Computed values

With r²SCAN, we obtain for ZrAlSb2 [Amm2] an interband ε2 (0.5 eV) of 33, an interband ε2 (0.75 eV) of 33, an interband ε2 (1 eV) of 20, an interband ε2 (1.25 eV) of 13, an interband ε2 (1.5 eV) of 15 and an interband ε2 (2 eV) of 19.
With r²SCAN, we obtain for FeCo7 [P4/mmm] an interband ε2 (3 eV) of 17 and an interband ε2 (5 eV) of 4.3.